Simulation summary

* tetragonal RhRuZr2Sb2 (P-4m2, #115): r²SCAN magnetic moment 0.00 μ_B/atom
* orthorhombic AgMg2Sr (Cmcm, #63): r2SCAN, for the best-conducting or the mean polarisation lowest plasmon excitation energy (polarization-averaged or polarized along the best-conducting direction) 8.65 eV